DFT results

Calculations on In<sub>2</sub>ZrHf<sub>3</sub>C<sub>2</sub> (#156) with BLYP yield a volume per atom of 18.7 Å^3/atom. With GGA-PBEsol, we obtain for Mg<sub>6</sub>S<sub>5</sub>Se (#12) a volume per atom of 17.9 Å^3/atom. Calculations on Cu<sub>2</sub>LaCaAs<sub>2</sub> (#164) with SevenNet-0 (machine-learned potential) yield a volume per atom of 20.7 Å^3/atom. Calculations on PbSnSr<sub>2</sub>Si (#6) (-2.4% biaxial strain in the (010) plane) with HSE06 yield a volume per atom of 30.3 Å^3/atom. Calculations on Nb<sub>2</sub>Si (#140) with r²SCAN yield a volume per atom of 16.3 Å^3/atom. Calculations on La6IrO12 (R-3) with MACE-MPA-0+D3(BJ) (machine-learned potential) yield a volume per atom of 15.9 Å^3/atom. Calculations on Sn7Pb (P-43m) with SG4 yield a volume per atom of 35.6 Å^3/atom. Calculations on Al<sub>2</sub>CuRh (#123) with PET-OMAD-S (machine-learned potential) yield a volume per atom of 13.0 Å^3/atom. With SG4, we obtain for SrLiP (#187) (-2.4% biaxial strain in the (11-20) plane) a volume per atom of 21.0 Å^3/atom. With PET-MAD-S 1.6 (machine-learned potential), we obtain for Hg<sub>2</sub>CdTe<sub>3</sub> (#119) a volume per atom of 35.4 Å^3/atom. With HSE06, we obtain for BiGa (#225) a volume per atom of 26.0 Å^3/atom. With HISS, we obtain for Sc3Te2S2 (C2/m) a volume per atom of 23.6 Å^3/atom. Calculations on SnGe<sub>4</sub>SSe<sub>4</sub> (#160) with LDA (remark: doubtful: it relaxed to a cell whose proportions differ from the given one's by over 8%) yield a volume per atom of 21.8 Å^3/atom. Calculations on ZnAuZr (#194) with HSEsol yield a volume per atom of 17.1 Å^3/atom. Calculations on In<sub>2</sub>Zn<sub>2</sub>MgO<sub>6</sub> (#160) (-1% biaxial strain in the (11-20) plane) with MACE-MPA-0 (machine-learned potential) yield a volume per atom of 13.1 Å^3/atom. With r²SCAN, we obtain for AgTmSe<sub>2</sub> (#113) a volume per atom of 24.1 Å^3/atom.